{"formula": "β-quartz SiO₂", "xc": "DFT (PBEsol)", "relative energy E_rel (reference: Ima2 structure) [meV/atom]": 2.62}